[DFT (r2SCAN)] CuB4O7 in Cmcm: vib. free energy (50 K) = 123 meV/atom, vib. free energy (100 K) = 122 meV/atom, vib. free energy (200 K) = 120 meV/atom, vib. free energy (298 K) = 113 meV/atom, vib. free energy (600 K) = 68 meV/atom, vib. free energy (1000 K) = -39 meV/atom
[DFT-PBEsol] Ti5P3 in Pnma: phonon energy at which the cumulative resistivity at 77 K reaches 50% of its total = 18 meV
[r2SCAN+rVV10] GaS in R3m, No. 160, at a temperature of 600 K: lattice thermal conductivity along the a axis within a single 100 nm grain = 10 W/(m·K), b-axis κ_ph within one 100 nm crystallite = 10 W/(m·K), intragrain lattice thermal conductivity along c for a grain size of 100 nm = 0.64 W/(m·K)
[r2SCAN+U] NdFeO3 in Pnma, No. 62: mean on-site force constant Φ_ii of Nd = 203 N/m, mean on-site force constant Φ_ii of Fe = 250 N/m, mean on-site force constant Φ_ii of O = 168 N/m
[DFT (r2SCAN)] LaNb4O6 in P4/mmm, No. 123 (remark: has imaginary modes; may be too low, without LO-TO splitting): phonon cutoff frequency = 679 cm⁻¹
[DFT (r2SCAN)] Ba5SrO6 in C2/m, No. 12: hole polaron binding energy (Fröhlich model) = 256 meV, large-polaron binding energy for electrons = 147 meV
[DFT (r2SCAN)] Ir2S3 in Pbcn, No. 60: mean on-site force constant Φ_ii of Ir = 324 N/m, mean on-site force constant Φ_ii of S = 255 N/m
[DFT (r2SCAN)] LaBiO2S in P21/m: high-frequency dielectric constant ε_∞ = 5.91, ionic dielectric constant = 22.2, real part of the refractive index = 2.43, linear birefringence = 0.116, below-gap reflectance = 0.174, high-frequency polarizability α_∞ = 15.1 Å³ per formula unit